DFT results

1. oxygen adlayer formed by exposing Zr(0001) to 30 langmuirs of O2 at 300 K: kinetic Monte Carlo on the mean of r2SCAN and BEEF-vdW (remark: a bulk oxide is more stable) oxygen coverage 0.89 ML
2. oxygen on a monolayer of Pt on Ir(111), after 2 L of O2 at 450 K: kinetic Monte Carlo on PET-MAD (a learned potential) oxygen coverage 0.39 ML
3. oxygen adlayer formed by exposing W(110) to 100 langmuirs of O2 at 300 K: kinetic Monte Carlo on r2SCAN (our DFT code, hop ceiling: 10, runs: 64) oxygen coverage 0.77 ML
4. oxygen adlayer formed by exposing Pt(111) to 100 langmuirs of O2 at 300 K: kinetic Monte Carlo on PET-MAD (a learned potential) oxygen coverage 0.65 ML
5. oxygen adlayer formed by exposing Ru(0001) to 30 langmuirs of O2 at 450 K: kinetic Monte Carlo on r2SCAN (VASP, hop ceiling: 10) oxygen coverage 0.46 ML
6. oxygen on Ru_ML/Pt(111) exposed to 3 L O2 at 350 K: kinetic Monte Carlo on r2SCAN (VASP) oxygen coverage 0.092 ML
7. oxygen adlayer formed by exposing V(110) to 300 langmuirs of O2 at 250 K: kinetic Monte Carlo on PET-MAD (a learned potential) oxygen coverage 0.92 ML